Computed values

ordered Hf0.75Ti0.25S2, two-dimensional crystal, -1.5% equibiaxial in-plane strain by r2SCAN → calculated smallest direct gap 0.835 eV